DFT results

r2SCAN+rVV10 gives Ac₂K₃PrSe₆ (C2/m, no. 12) an energy separation ΔE to the next valence band of 0.00 eV. r²SCAN gives GeLi₂S₄Zn (Pc, no. 7) an energy separation ΔE to the next valence band of 0.01 eV. r²SCAN gives RbPbPaO5 (C2/c) an energy separation ΔE to the next valence band of 0.34 eV. r2SCAN+rVV10 predicts that C₁₁H₁₇CdCl₂N₃ (P-1, no. 2) has an energy separation ΔE to the next valence band of 0.14 eV. r2SCAN+rVV10 gives Hg2GeS4 (I-42m) an energy separation ΔE to the next valence band of 0.00 eV. r²SCAN gives CdF₆InRb (Imma, no. 74) an energy separation ΔE to the next valence band of 0.51 eV. r²SCAN predicts that F₅O₂Y₃ (Pnma, no. 62) has an energy separation ΔE to the next valence band of 0.00 eV. r2SCAN+rVV10 predicts that Ag₂Br₂HgSe (Cmc2₁, no. 36) has an energy separation ΔE to the next valence band of 0.19 eV.